First-principles data

DFT (r2SCAN) run on MoReB4 (P-6m2) finished: volumetric mass density = 9.71 g/cm^3, E_compound − E_competing phases = 57 meV/atom, E_coh per atom = 6.72 eV/atom, DOS at E_F = 0.28 per eV per atom
DFT (r2SCAN) run on RuSc2B2 (Cmmm) finished: volumetric mass density = 5.55 g/cm^3, E_compound − E_competing phases = 65 meV/atom, E_coh per atom = 6.05 eV/atom, DOS at E_F = 0.33 per eV per atom
DFT (r2SCAN) run on LuSc2Ir3 (Cmmm), no spin finished: volumetric mass density = 13.51 g/cm^3, E_coh per atom = 6.69 eV/atom, DOS at E_F = 0.245 per eV per atom
optB86b-vdW run on AgOCN (P21/m) finished: volumetric mass density = 4.15 g/cm^3, E_compound − E_competing phases = 265 meV/atom [experimental value: density = 4.09 g/cm³ (cyanate)]
r²SCAN+rVV10 run on ordered Ba0.2Ca0.8Se (R-3m) finished: volumetric mass density = 4.16 g/cm^3, E_compound − E_competing phases = 28 meV/atom, E_coh per atom = 4.78 eV/atom
DFT (r2SCAN) run on Heusler AlPd2Sc (Fm-3m) finished: volumetric mass density = 7.41 g/cm^3, E_compound − E_competing phases = -34 meV/atom, E_coh per atom = 4.92 eV/atom, DOS at E_F = 0.46 per eV per atom
r²SCAN+rVV10 run on Hg2TlBi2 (I4/mmm) finished: volumetric mass density = 11.97 g/cm^3, E_compound − E_competing phases = 115 meV/atom, E_coh per atom = 1.70 eV/atom, DOS at E_F = 0.44 per eV per atom
r²SCAN+rVV10 run on SnSc2Se6 (P-31m) finished: volumetric mass density = 5.07 g/cm^3, E_compound − E_competing phases = 207 meV/atom, E_coh per atom = 4.16 eV/atom, DOS at E_F = 0.85 per eV per atom
r²SCAN+rVV10 run on ordered Mg0.375Cd0.625Sb (P1) finished: volumetric mass density = 5.84 g/cm^3, E_compound − E_competing phases = 23 meV/atom, E_coh per atom = 2.34 eV/atom
r²SCAN+rVV10 run on Si4BC4P (R3m) finished: volumetric mass density = 3.18 g/cm^3, E_compound − E_competing phases = 63 meV/atom, E_coh per atom = 6.29 eV/atom
r²SCANh run on NbNdO4 (I41/amd) finished: volumetric mass density = 5.29 g/cm^3, E_compound − E_competing phases = 96 meV/atom
r²SCAN+rVV10 run on Al2GeSe (Pmc21) finished: volumetric mass density = 3.63 g/cm^3, E_compound − E_competing phases = 32 meV/atom, E_coh per atom = 3.97 eV/atom
DFT (r2SCAN) run on Be6Al6C3Se5S4 (P1) finished: volumetric mass density = 3.35 g/cm^3, E_compound − E_competing phases = 43 meV/atom, E_coh per atom = 4.63 eV/atom
DFT (r2SCAN) run on Sc2OS (P-3m1) finished: volumetric mass density = 3.51 g/cm^3, E_compound − E_competing phases = 81 meV/atom, E_coh per atom = 6.05 eV/atom, DOS at E_F = 0.33 per eV per atom
DFT (r2SCAN) run on Sc2CN (R-3m) finished: volumetric mass density = 3.98 g/cm^3, E_compound − E_competing phases = 204 meV/atom, E_coh per atom = 6.30 eV/atom, DOS at E_F = 0.42 per eV per atom
DFT (r2SCAN) run on SrYMgCoO6 (Pc) finished: volumetric mass density = 5.34 g/cm^3, E_coh per atom = 5.44 eV/atom, DOS at E_F = 0.051 per eV per atom
DFT (r2SCAN) run on Ni2La3B2N3 (I4/mmm) finished: volumetric mass density = 7.06 g/cm^3, E_coh per atom = 5.93 eV/atom, DOS at E_F = 0.346 per eV per atom [experimental value: density = 6.942 g/cm³ (tetragonal, calculated from X-ray cell)]
vdW-DF-cx run on CdSb2I2 (R-3m) finished: volumetric mass density = 5.85 g/cm^3, E_compound − E_competing phases = 60 meV/atom
r²SCAN+rVV10 run on GaCuSi2As4 (I-4) finished: volumetric mass density = 4.87 g/cm^3, E_compound − E_competing phases = -13 meV/atom, E_coh per atom = 3.83 eV/atom
DFT (r2SCAN) run on Re3V5Th2Lu6B32 (Pm) finished: volumetric mass density = 9.12 g/cm^3, E_compound − E_competing phases = 25 meV/atom, E_coh per atom = 6.61 eV/atom, DOS at E_F = 0.03 per eV per atom
DFT (r2SCAN) run on Cs2Ge11 (Ama2), no spin finished: volumetric mass density = 5.49 g/cm^3, E_coh per atom = 3.49 eV/atom
r²SCAN+rVV10 run on HfTl3S2 (R3m) finished: volumetric mass density = 9.21 g/cm^3, E_compound − E_competing phases = 47 meV/atom, E_coh per atom = 4.18 eV/atom, DOS at E_F = 0.56 per eV per atom
DFT (r2SCAN) run on FeO (C2/m) finished: volumetric mass density = 5.37 g/cm^3, E_compound − E_competing phases = 183 meV/atom, E_coh per atom = 5.00 eV/atom [experimental value: FeO (B1, Fm-3m): cohesive energy = 4.85 eV per atom; FeO (wustite, Fm-3m): density = 5.88 g/cm³]
r²SCAN+rVV10 run on gamma-glycine (C2H5O2N) finished: volumetric mass density = 1.67 g/cm^3, E_compound − E_competing phases = 89 meV/atom, E_coh per atom = 4.39 eV/atom